According to r²SCAN, aluminum nitride (AlN) (space group F-43m) (in tension along [100], other stresses relaxed) has a ρv² of the slowest elastic wave at 15% elongation of 11.8 GPa and a ρv² of the slowest elastic wave at 20% elongation of 1.5 GPa.

At the r²SCAN level, NbAl3 (space group I4/mmm) (D022 structure, under a constant hydrostatic pressure of 8 GPa, in tension along [100], other stresses relaxed, stress and strain counted from the hydrostatic state) (remark: past the first instability in r2SCAN) shows a ρv² of the slowest elastic wave at 15% elongation of 13.4 GPa.

At the r²SCAN level, the Ru-Al compound Ru2Al3 (space group I4/mmm) (Os2Al3-type structure, in tension along [110], other stresses relaxed) shows a ρv² of the slowest elastic wave at 7.5% elongation of 40.7 GPa.

At the r²SCAN level, vanadium aluminum carbide (V2AlC) (space group P63/mmc) (MAX-phase structure, in shear on (0001) along [1-100], other stresses relaxed) shows a minimum eigenvalue of the acoustic tensor at 12.2% shear strain of 2.1 GPa.

At the r²SCAN level, aluminum antimonide (AlSb) (space group F-43m) (in tension along [110], other stresses relaxed) shows a ρv² of the slowest elastic wave at 20% elongation of 5.4 GPa.